formula  symmetry  system  functional  remark  Voronoi spin population of the atom [electrons]
HfO2  Pca21  N on O's site next to a vacancy of O, charge 0, spin 1/2, on the O site with 3 Hf at a mean 2.10 Å and the O site with 4 Hf at a mean 2.18 Å, about C1 symmetry, nucleus: Hf with 6 O at 2.06 to 2.26 Å and 1 N at 2.14 Å, 6.39 Å from the atom with the most spin  r2SCAN on HSE06 geometries  the electron may be partly the host's own  0.011
diamond cubic Si  -  N_i defect, charge 0, spin 1/2, about Cs symmetry, nucleus: Si with 4 Si at 2.37 to 2.46 Å, 3.29 Å from the atom with the most spin  DD-PBE0 on HSE06 geometries  -  0.054
β-Si3N4  -  B_Si–C_N complex, charge +1, spin 1/2, on the N site with 3 Si at a mean 1.73 Å, about C1 symmetry, nucleus: C with 1 N at 1.54 Å and 2 Si at 1.88 Å, part of the defect and with the most spin  r2SCAN on HSE06 geometries  -  0.742
4H-SiC  -  F_C–P_Si complex, 4H polytype, charge +1, spin 1/2, on the hexagonal site of Si and the quasi-cubic site of C, about C1 symmetry, nucleus: Si with 4 C at 1.88 to 1.89 Å, 2.94 Å from the atom with the most spin  DD-PBE0 on HSE06 geometries  -  0.028